Crystal	Space group	System	Functional	Remark	Result
tetragonal CsRbK4Te2H2	I4/mmm, #139	-4.5% [110] uniaxial strain	r²SCAN+D3(BJ)-ATM	-	E_strained − E_unstrained 6.756 meV/atom; σ_uniaxial (tensile > 0) -1.511 GPa
rhombohedral InB4NAs4	R3m, #160	-1.2% isotropic strain within the (10-10) plane	r²SCAN	-	E_strained − E_unstrained 4.351 meV/atom; average in-plane stress (tensile positive) -4.189 GPa
rocksalt SrO	-	applied [001]–[110] shear of +1.2%	N12	-	E_strained − E_unstrained 0.425 meV/atom; tangential stress 0.681 GPa
hexagonal Pt2Te	P63/mmc, #194	+1.5% [1-100] uniaxial strain	CHGNet 0.3.0 (machine-learned potential)	-	E_strained − E_unstrained 0.718 meV/atom; σ_uniaxial (tensile > 0) 0.767 GPa
hexagonal diamond Si	-	applied [1-100]–[0001] shear of +3%	SCC-DFTB (tight binding)	-	E_strained − E_unstrained 3.053 meV/atom; tangential stress 1.600 GPa
Zn5S3SeTe	R3m	+1.5% biaxial strain in the (10-10) plane	PET-OMat-S (machine-learned potential)	-	E_strained − E_unstrained 3.451 meV/atom; average in-plane stress (tensile positive) 1.590 GPa
trigonal MgSc2GeO6	P-3m1, #164	-1.6% isotropic strain within the (0001) plane	DFT-LDA	-	E_strained − E_unstrained 3.764 meV/atom; average in-plane stress (tensile positive) -3.361 GPa
AgCuIn2Se4	I-4	+4.5% shear strain between [001] and [100]	GGA-PBEsol	-	E_strained − E_unstrained 4.043 meV/atom; tangential stress 1.137 GPa
AlBP2	P3m1	+2% uniaxial strain along [11-20], other dimensions held	GGA-PBEsol	-	E_strained − E_unstrained 3.764 meV/atom; σ_uniaxial (tensile > 0) 3.776 GPa
hexagonal Al2InP3	P6322, #182	-3.6% isotropic strain within the (10-10) plane	PET-OMAD-S (machine-learned potential)	-	E_strained − E_unstrained 21.92 meV/atom; average in-plane stress (tensile positive) -5.899 GPa
rhombohedral WMoO6	R3m, #160	-1% [0001] uniaxial strain	r²SCAN	-	E_strained − E_unstrained 0.659 meV/atom; σ_uniaxial (tensile > 0) -1.495 GPa
monoclinic SnSi4Ge2C	Cm, #8	-4.5% isotropic strain within the (001) plane	HISS	doubtful	E_strained − E_unstrained 41.81 meV/atom
rhombohedral Mg2Zn3S3Te2	R3m, #160	+1% [1-100] uniaxial strain	PET-OMat-S (machine-learned potential)	-	E_strained − E_unstrained 0.462 meV/atom; σ_uniaxial (tensile > 0) 0.596 GPa
triclinic Sn2S3Se	P-1, #2	(100) plane strained biaxially by +1.6%, remaining dimensions unchanged	CHGNet 0.3.0+D3(BJ) (machine-learned potential)	-	E_strained − E_unstrained 3.241 meV/atom; average in-plane stress (tensile positive) 1.434 GPa
trigonal In6NP2As3	P3m1, #156	(0001) plane strained biaxially by +2%, remaining dimensions unchanged	PET-OMAD-S (machine-learned potential)	-	E_strained − E_unstrained 8.851 meV/atom; average in-plane stress (tensile positive) 2.693 GPa
BeO	P42/mnm	-2% biaxial strain in the (110) plane	GGA-PBEsol	-	E_strained − E_unstrained 9.421 meV/atom; average in-plane stress (tensile positive) -10.21 GPa